First-principles data

DFT (r2SCAN) predicts that Rh$_2$SrP$_2$ [P3$_2$21] has a volume per atom of 18.5 Å³ per atom.

DFT (r2SCAN) gives ZrCo6Zn6 [Immm] a volume per atom of 13.1 Å³ per atom.

r²SCAN+rVV10 predicts that Ba3P2S8 [R-3m] has a volume per atom of 25.1 Å³ per atom.

r²SCAN+rVV10 gives C$_{15}$H$_{15}$Hf [P6$_3$/m] a volume per atom of 8.7 Å³ per atom.